Computed values

MgO in Fm-3m, Rh on Mg's site, charge 0, spin 1/2, about D4h symmetry
functional: HSE06
net spin on all the Mg atoms: 0.01 electrons
net spin on all the O atoms: 0.21 electrons
net spin on all the Rh atoms: 0.78 electrons